MgHf2O5 in Cmcm was studied in HSE06@PBE, where its computed Eg equals 6.55 eV.
Within r2SCAN, Cs4SSe in R-3m is found to have a single-crystal elastic constant C44 of 6.43 GPa, a VRH Poisson's ratio of 0.333, an aggregate compressional wave velocity VP of 2.407 km s⁻¹, an isotropic aggregate VS of 1.204 km s⁻¹ and a Debye temperature from elastic wave velocities of 110.8 K.
Within r²SCAN+D3(BJ), an I_Te center (site 3 of 4) in InGa5Te4S2 in Cm (doped with 25% iodine) is found to have an a of 18.06 angstrom, a cell length b of 3.959 angstrom, a c-axis lattice parameter of 10.28 angstrom, an average distance from the impurity site to the 3 nearest atoms of 2.967 angstrom and a change in average atomic volume of 1.361 %.
Within SOGGA, ZnInGeAs3(010) in Cm (d_slab = 8.2 Å) is found to have an IP of 4.83 eV.
A neutral V_Al center in Sc3AgAl3Ge2 in P31m (27-atom host supercell) was studied in PBEsol, where its DOS near EF (about ±0.4 eV) equals 0.509 states/eV per atom.
Within MACE-MPA-0 (machine-learned potential), Y substituting for La (7-fold site) in La3AuS6 in P-1 (1 in 9) is found to have an energy of substitution of 0.47 eV.
Cd2SnGeAs4 in P-42m was studied in r2SCAN, where its mass per unit volume equals 5.527 g/cc, its average distance from each atom to its closest neighbor equals 2.540 angstrom, its mean bond length at the Ge site for 4-fold coordination equals 2.483 angstrom and its mean bond length at the Sn site for 4-fold coordination equals 2.647 angstrom.
A (100)-cut slab of SrScP (thickness ≈ 10 Å, indices referred to the ordered cell) was studied in optB88-vdW, where its work function φ equals 3.29 eV.